First-principles data

Si(110) with adsorbed H covering the rest of the surface, band of the antisymmetric deformation of GeH3 bonded to Si (2 modes per cell) at the reacting site before the step GeH3* → GeH* + H2(g) (at two bonded surface atoms (Si-GeH3 and Si-H)), A_cell = 1.3 nm² by rev-vdW-DF2 (remark: not checked against measurements) -> per-cell infrared absorption intensity for light polarized normal to the surface 1.9 km/mol
clean Ru(0001), band of the Ru-C stretch of C bonded to O and Ru (one mode per cell) at the reacting site before the step W(CO)5* → W(CO)4* + CO* (earlier: W(CO)6 dissociates at its bond to CO), A_cell = 1.0 nm² by DFT (PBEsol) (remark: not checked against measurements) -> per-cell infrared absorption intensity for light polarized normal to the surface 0.0 km/mol
α-cristobalite SiO₂(101) surface with 4.9 single silanol groups per nm², band of the Hf-O stretch of OH bonded to Hf (mixed with the bend of OH bonded to Hf; the 2nd highest in wavenumber of 3 such; one mode per cell) at the reacting site before the step Hf-O-H* + SiH(NMe2)3 → Hf-O-SiH(NMe2)2* + HNMe2 (earlier: HfCl4 binds at O-H and loses Cl as HCl, then H2O replaces the grafted group's Cl with OH, releasing HCl (three times)), A_cell = 1.6 nm² by rev-vdW-DF2 (remark: not checked against measurements; less sure, as it couples to atoms that were held) -> per-cell infrared absorption intensity for light polarized normal to the surface 1.1 km/mol
β-Si₃N₄(101̄0) surface terminated with 4.5 NH₂ and 4.5 NH per nm², band of the scissor of NH2 bonded to Si (one mode per cell) at the reacting site after the step N-H* + SiMe3(NMe2) → N-SiMe3* + HNMe2, A_cell = 1.3 nm² by rev-vdW-DF2 (remark: not checked against measurements; the product may have lower forms) -> per-cell infrared absorption intensity for light polarized normal to the surface 5.6 km/mol
hydroxylated α-Al₂O₃(0001) slab bearing 15.3 bridging OH per square nanometer of surface, band of the bend of OH bonded to two Al (the 3rd highest in wavenumber of 3 such; one mode per cell) at the reacting site before the step O-H* + Si(nPr)Cl3 → O-Si(nPr)Cl2* + HCl, A_cell = 1.4 nm² by rev-vdW-DF2 (remark: not checked against measurements; less sure, as it couples to atoms that were held) -> per-cell infrared absorption intensity for light polarized normal to the surface 4.9 km/mol
amorphous InGaZnO₄ with 6.9 OH/nm², band of the symmetric Zn-O stretch of O bonded to Al and two Zn (mixed with the Zn-O stretch of OH bonded to two Zn; In-O stretch of OH bonded to Al and In; one mode per cell) at the reacting site after the step O-AlCl2* + H2O → O-AlCl(OH)* + HCl (earlier: AlCl3 monomer binds at O-H and loses Cl as HCl), A_cell = 1.2 nm² by rev-vdW-DF2 (remark: not checked against measurements; one small patch, and a learned potential made the glass; the product may have lower forms; less sure, as it couples to atoms that were held) -> per-cell infrared absorption intensity for light polarized normal to the surface 29 km/mol